Simulation summary

Crystal	Symmetry	Functional	Result
cubic Cr2BeSe4	Fd-3m, no. 227	r2SCAN meta-GGA	mean atoms-in-molecules (AIM) charge on Be 1.63 e; mean atoms-in-molecules (AIM) charge on Cr 1.28 e; mean atoms-in-molecules (AIM) charge on Se -1.05 e
Ba3Rh4Ge16	I4/mmm	r2SCAN meta-GGA	mean atoms-in-molecules (AIM) charge on Ba 1.28 e; mean atoms-in-molecules (AIM) charge on Rh -0.77 e; mean atoms-in-molecules (AIM) charge on Ge -0.05 e
LaRu2PN	Cmcm	r2SCAN meta-GGA	mean atoms-in-molecules (AIM) charge on La 1.67 e; mean atoms-in-molecules (AIM) charge on Ru 0.12 e; mean atoms-in-molecules (AIM) charge on P -0.55 e; mean atoms-in-molecules (AIM) charge on N -1.36 e
orthorhombic Pt6Ca2GeAs	Pmmn, no. 59	r2SCAN meta-GGA	mean atoms-in-molecules (AIM) charge on Ca 1.50 e; mean atoms-in-molecules (AIM) charge on Pt -0.63 e; mean atoms-in-molecules (AIM) charge on Ge 0.55 e; mean atoms-in-molecules (AIM) charge on As 0.20 e
Ca11Si9As16	P1	r2SCAN meta-GGA	mean atoms-in-molecules (AIM) charge on Ca 1.45 e; mean atoms-in-molecules (AIM) charge on Si 0.87 e; mean atoms-in-molecules (AIM) charge on As -1.48 e
trigonal Ga2CoSe4	P-3m1, no. 164	r²SCAN+rVV10	mean atoms-in-molecules (AIM) charge on Co 0.62 e; mean atoms-in-molecules (AIM) charge on Ga 1.01 e; mean atoms-in-molecules (AIM) charge on Se -0.66 e
MgFeF4	Cmmm	r²SCAN+U	mean atoms-in-molecules (AIM) charge on Mg 1.80 e; mean atoms-in-molecules (AIM) charge on Fe 1.61 e; mean atoms-in-molecules (AIM) charge on F -0.85 e
rhombohedral Sn4AgSe8	R-3m, no. 166	r²SCAN+rVV10	mean atoms-in-molecules (AIM) charge on Ag 0.40 e; mean atoms-in-molecules (AIM) charge on Sn 1.29 e; mean atoms-in-molecules (AIM) charge on Se -0.70 e
trigonal MoAgKCl6	P-31c, no. 163	r²SCAN+U+rVV10	mean atoms-in-molecules (AIM) charge on K 0.87 e; mean atoms-in-molecules (AIM) charge on Ag 0.67 e; mean atoms-in-molecules (AIM) charge on Mo 2.00 e; mean atoms-in-molecules (AIM) charge on Cl -0.59 e
orthorhombic Mo2PrCsO8	Pccm, no. 49	r2SCAN meta-GGA	mean atoms-in-molecules (AIM) charge on Cs 0.92 e; mean atoms-in-molecules (AIM) charge on Pr 2.33 e; mean atoms-in-molecules (AIM) charge on Mo 2.73 e; mean atoms-in-molecules (AIM) charge on O -1.09 e
IrSbTe	P213	r2SCAN meta-GGA	mean atoms-in-molecules (AIM) charge on Ir -0.62 e; mean atoms-in-molecules (AIM) charge on Sb 0.57 e; mean atoms-in-molecules (AIM) charge on Te 0.05 e
monoclinic Ge4Te3Se	P2/c, no. 13	r²SCAN+rVV10	mean atoms-in-molecules (AIM) charge on Ge 0.49 e; mean atoms-in-molecules (AIM) charge on Te -0.42 e; mean atoms-in-molecules (AIM) charge on Se -0.69 e
triclinic MgK2Si4O10	P-1, no. 2	r2SCAN meta-GGA	mean atoms-in-molecules (AIM) charge on K 0.88 e; mean atoms-in-molecules (AIM) charge on Mg 1.77 e; mean atoms-in-molecules (AIM) charge on Si 3.33 e; mean atoms-in-molecules (AIM) charge on O -1.69 e
trigonal AgYP2Se6	P-31c, no. 163	r²SCAN+rVV10	mean atoms-in-molecules (AIM) charge on Ag 0.35 e; mean atoms-in-molecules (AIM) charge on Y 1.95 e; mean atoms-in-molecules (AIM) charge on P 0.44 e; mean atoms-in-molecules (AIM) charge on Se -0.53 e
rhombohedral Rh3MgGe7	R-3c, no. 167	r2SCAN meta-GGA	mean atoms-in-molecules (AIM) charge on Mg 1.67 e; mean atoms-in-molecules (AIM) charge on Rh -0.82 e; mean atoms-in-molecules (AIM) charge on Ge 0.11 e
Sc3Cu4	I4/mmm	r2SCAN meta-GGA	mean atoms-in-molecules (AIM) charge on Sc 1.26 e; mean atoms-in-molecules (AIM) charge on Cu -0.90 e
hexagonal InZnGd	P63/mmc, no. 194	r2SCAN meta-GGA	mean atoms-in-molecules (AIM) charge on Gd 1.38 e; mean atoms-in-molecules (AIM) charge on Zn -0.54 e; mean atoms-in-molecules (AIM) charge on In -0.83 e
triclinic C6H13NO2	P1, no. 1	r²SCAN+rVV10	mean atoms-in-molecules (AIM) charge on C 0.35 e; mean atoms-in-molecules (AIM) charge on H 0.13 e; mean atoms-in-molecules (AIM) charge on O -1.28 e; mean atoms-in-molecules (AIM) charge on N -1.18 e
hexagonal MgSc2C	P63/mmc, no. 194	r2SCAN meta-GGA	mean atoms-in-molecules (AIM) charge on Sc 1.49 e; mean atoms-in-molecules (AIM) charge on Mg -0.68 e; mean atoms-in-molecules (AIM) charge on C -2.31 e
cubic Zn2PtCo	Fm-3m, no. 225	r2SCAN meta-GGA	mean atoms-in-molecules (AIM) charge on Co 0.21 e; mean atoms-in-molecules (AIM) charge on Pt -1.10 e; mean atoms-in-molecules (AIM) charge on Zn 0.44 e
tetragonal C24H20AsI	I-4, no. 82	r²SCAN+rVV10	mean atoms-in-molecules (AIM) charge on C -0.09 e; mean atoms-in-molecules (AIM) charge on H 0.08 e; mean atoms-in-molecules (AIM) charge on As 1.46 e; mean atoms-in-molecules (AIM) charge on I -0.77 e
tetragonal FeW4Ta5	P4/mmm, no. 123	r2SCAN meta-GGA	mean atoms-in-molecules (AIM) charge on Ta 0.72 e; mean atoms-in-molecules (AIM) charge on W -0.71 e; mean atoms-in-molecules (AIM) charge on Fe -0.74 e
monoclinic Ti4CeLaNa2O12	C2, no. 5	r²SCAN+U	mean atoms-in-molecules (AIM) charge on Na 0.89 e; mean atoms-in-molecules (AIM) charge on La 2.16 e; mean atoms-in-molecules (AIM) charge on Ce 2.17 e; mean atoms-in-molecules (AIM) charge on Ti 2.38 e; mean atoms-in-molecules (AIM) charge on O -1.30 e
MnAlCr2Se6	R3	r2SCAN meta-GGA	mean atoms-in-molecules (AIM) charge on Mn 1.20 e; mean atoms-in-molecules (AIM) charge on Al 2.21 e; mean atoms-in-molecules (AIM) charge on Cr 1.26 e; mean atoms-in-molecules (AIM) charge on Se -0.99 e
triclinic MnAg4Cl7	P1, no. 1	r²SCAN+U	mean atoms-in-molecules (AIM) charge on Ag 0.70 e; mean atoms-in-molecules (AIM) charge on Mn 1.47 e; mean atoms-in-molecules (AIM) charge on Cl -0.61 e
orthorhombic CoMg14CuO16	Pmmm, no. 47	r²SCAN+U	mean atoms-in-molecules (AIM) charge on Cu 1.13 e; mean atoms-in-molecules (AIM) charge on Mg 1.74 e; mean atoms-in-molecules (AIM) charge on Co 1.32 e; mean atoms-in-molecules (AIM) charge on O -1.68 e
C15H13NO3	P-1	r²SCAN+rVV10	mean atoms-in-molecules (AIM) charge on C 0.05 e; mean atoms-in-molecules (AIM) charge on H 0.07 e; mean atoms-in-molecules (AIM) charge on O -0.71 e; mean atoms-in-molecules (AIM) charge on N 0.43 e
orthorhombic Ga6Ni6Y	Immm, no. 71	r2SCAN meta-GGA	mean atoms-in-molecules (AIM) charge on Y 1.66 e; mean atoms-in-molecules (AIM) charge on Ni -0.38 e; mean atoms-in-molecules (AIM) charge on Ga 0.10 e
rhombohedral SnScNi2O6	R3, no. 146	r²SCAN+U	mean atoms-in-molecules (AIM) charge on Ni 1.38 e; mean atoms-in-molecules (AIM) charge on Sc 2.13 e; mean atoms-in-molecules (AIM) charge on Sn 2.55 e; mean atoms-in-molecules (AIM) charge on O -1.24 e
tetragonal Ga5CuY2	I4mm, no. 107	r2SCAN meta-GGA	mean atoms-in-molecules (AIM) charge on Y 1.55 e; mean atoms-in-molecules (AIM) charge on Cu -0.50 e; mean atoms-in-molecules (AIM) charge on Ga -0.52 e
Rb3Nd2TbTe6	C2/m	r²SCAN+rVV10	mean atoms-in-molecules (AIM) charge on Rb 0.78 e; mean atoms-in-molecules (AIM) charge on Nd 1.79 e; mean atoms-in-molecules (AIM) charge on Tb 1.80 e; mean atoms-in-molecules (AIM) charge on Te -1.28 e
triclinic C15H10Br4N2	P-1, no. 2	r²SCAN+rVV10	mean atoms-in-molecules (AIM) charge on C 0.02 e; mean atoms-in-molecules (AIM) charge on H 0.05 e; mean atoms-in-molecules (AIM) charge on N -0.28 e; mean atoms-in-molecules (AIM) charge on Br -0.07 e